{"formula": "Cu", "sg": "Fm-3m, #225", "case": "Mg solute atom at the (100) surface, (9 -1 1) vicinal slab, no reconstruction, steps ∥ [011], terraces 11.4 Å across, 1 Mg/7.6 Å of step, Mg-for-Cu substitution in the surface layer at mid-terrace", "xc": "PBEsol", "remark": "converged only to about 0.04 eV", "ΔΦ relative to the clean surface [eV]": -0.18}
{"formula": "Ru", "sg": "P63/mmc", "case": "solute W on the (0001) surface, unreconstructed, with the B step (close-packed, with a triangular microfacet), on the vicinal (01-19) surface with terraces 10.5 Å wide on average, between A and B steps in turn, one W per 8.1 Å of step, with W in place of a top-layer Ru atom at the step's foot", "xc": "PBEsol", "remark": "converged only to about 0.04 eV", "ΔΦ relative to the clean surface [eV]": -0.01}
{"formula": "Rh", "sg": "Fm-3m, #225", "case": "adsorbed C* on the (111) facet, C in a mid-terrace hcp site on unreconstructed vicinal (332), coordinated to 3 terrace Rh, close-packed B-type steps (triangular microfacet), terrace width 12.3 Å, one C per 8.0 Å of step", "xc": "PBEsol", "remark": "converged only to about 0.04 eV", "ΔΦ relative to the clean surface [eV]": 0.14}
{"formula": "Ir", "sg": "Fm-3m, #225", "case": "adsorbed F* on the (111) facet, F adsorbed at the close-packed B step (triangular microfacet) of unreconstructed stepped (332) with 12.5 Å wide terraces, coordinated to 1 edge Ir, one adsorbate every 8.1 Å along the step", "xc": "PBEsol", "remark": "converged only to about 0.04 eV", "ΔΦ relative to the clean surface [eV]": 0.44}